According to r2SCAN+D3(BJ)-ATM, the (0 0 1) surface plane of CuS2Y (space group #19) (film thickness 6.2 Å) has a surface energy γ of 0.71 J/m^2.